Simulation summary

Task: estimate the HISS result for a Pd_Hf center in monoclinic HfO₂ [P2₁/c] (spin magnetic moments of 1 and 0 μB in charge states -3 and -4, respectively) (remark: it has rearranged away from the named sites; a lower electronic state was found; one vibration describes it poorly; such barriers missed their lab check, and real ones can be far lower).
Answer: classical electron-capture energy barrier from the crossing of the configuration-coordinate curves, initial charge -3 0.87 eV and ΔEb for e⁻ capture (Marcus), initial charge state -3 0.20 eV

Task: estimate the HSE06 result for Mn on Si's site in 4H-SiC [P63mc] (on the quasi-cubic site of Si, net spin 3 μB at charge 0 and 4 μB at charge -1) (remark: from an extrapolated curve; such barriers missed their lab check, and real ones can be far lower).
Answer: classical electron-capture energy barrier from the crossing of the configuration-coordinate curves, initial charge 0 0.98 eV and classical barrier for hole capture at charge state -1 (configuration-coordinate diagram) 1.18 eV